Q: What does HISS give for Cd_Zn⁰ (site 1 of 2) in ZnHgCdS3 (space group Pmm2, #25) (24-atom host supercell)?
A: The calculated largest E_g near the Fermi energy is 2.102 eV and the calculated occupied-unoccupied gap is 2.102 eV.

Q: What does optB86b-vdW give for a 2D sheet of ZrTeS4 (space group P2/m, #10) (1L nanosheet)?
A: The electron affinity is 4.87 eV.

Q: What does PET-MAD-S 1.6 (machine-learned potential) give for a (010) slab of Al2Ba3GeSi (space group Imm2, #44) (d_slab = 12.5 Å)?
A: The surface energy σ is 0.82 J m⁻².

Task: estimate the HSE06+D3 result for NbTa2Se6H3 (space group Cm, #8).
Answer: density ρ 7.691 g/cm^3, mean NN distance 2.286 Å, lattice parameter along the a axis 5.880 Å, b 10.18 Å, c-axis length 7.000 Å and lattice angle β of the conventional cell 106.3 °

Task: estimate the r2SCAN result for Au_Ag (site 3 of 3) in Ag3P11 (space group Cm, #8) (1/6 substitution).
Answer: lattice parameter along the a axis 13.04 Å, b 7.562 Å, c-axis length 6.614 Å, average distance from the dopant site to its 4 nearest neighbors 2.470 Å and atomic volume change ΔΩ/Ω_0 -0.903 %

Q: What does r2SCAN give for V_S⁰ in ordered PbS0.25Se0.75 (space group P21/m, #11) (32-atom host supercell, chemical potentials taken from the elemental phases)?
A: The E_form is 2.46 eV.

Q: What does optPBE-vdW give for a (010) slab of InZn3Ca2 (space group Cm, #8) (d_slab = 6.8 Å)?
A: The density of states within about 0.2 eV of the Fermi energy is 0.595 states/eV per atom.

Q: What does r2SCAN give for Ca_Pb⁰ in Pb3Ca (space group Pm-3m, #221) (in the calcium-rich limit, using a cell of 32 atoms)?
A: The E_form is -0.99 eV.